At the dielectric-dependent PBE0 level, the a-AlTaO4–4H-SiC interface (remark: a learned potential made the glass) shows a theoretical energy gap of the insulator of 6.361 eV. At the dielectric-dependent PBE0 level, the a-Y0.9Nb0.1O1.6–GaN interface (remark: a learned potential made the glass) shows a theoretical energy gap of the insulator of 5.696 eV.